First-principles data

1. Ba2CuCl6 (P21/c): r²SCAN+U+rVV10 formation energy -2.2 eV per atom
2. rhombohedral AuNiSn$_{6}$ (R-3): r²SCAN electrons per atom (filled shells, Ni 3d) 8.9, band centre from the Fermi level (filled shells, Ni 3d) -2.17 eV, electrons per atom (filled shells, Au 5d) 9.6, band centre from the Fermi level (filled shells, Au 5d) -4.97 eV, electrons per atom (filled shells, Sn 5s) 1.6, band centre from the Fermi level (filled shells, Sn 5s) -6.86 eV
3. orthorhombic InNOZn (Pca2$_{1}$): HSE computed band gap 1.3 eV
4. PuNaBr6 (R-3): r²SCAN+rVV10 shifted to the HSE06 gap refractive index at 589 nm (across c) 2.09, refractive index at 589 nm (along c) 1.85